{"compound": "Tl8Ru8O27", "space_group": "P-4m2", "method": "r²SCAN", "elastic shear modulus [GPa]": 81, "elastic modulus [GPa]": 208}
{"compound": "Ga₃Na₃O₁₂Te₂", "space_group": "Ia3̄d, No. 230", "method": "r²SCAN", "elastic shear modulus [GPa]": 64, "elastic modulus [GPa]": 161}